Calculated properties

amorphous indium zinc oxide (In:Zn = 2:1 in atomic ratio) with interstitial oxygen, charge -2, as an oxide ion, with O bonded to Zn at 1.95 Å, Zn at 2.07 Å, In at 2.18 Å, In at 2.19 Å | DFT-r2SCAN (remark: a learned potential made the glass) | highest harmonic wavenumber of the defect with the host atoms frozen: 536 cm-1 | QTAIM charge of that O atom: -1.30 e
F_O in amorphous In-Ga-Zn-O (In:Ga:Zn = 3:1:1), fluorine incorporated as fluoride, binding three indium atoms at 2.17, 2.31 and 2.51 Å, defect charge +1 | DFT-r2SCAN (remark: a learned potential made the glass) | highest harmonic wavenumber of the defect with the host atoms frozen: 353 cm-1 | QTAIM charge of that F atom: -0.81 e
fluorine substituting for oxygen in amorphous InGaZnO4 generated with a cooling rate of 3 K/ps, charge +1, as a fluoride ion, with F bonded to Ga at 2.10 Å, Zn at 2.17 Å, In at 2.19 Å | DFT-r2SCAN (remark: a learned potential made the glass) | highest harmonic wavenumber of the defect with the host atoms frozen: 377 cm-1 | QTAIM charge of that F atom: -0.80 e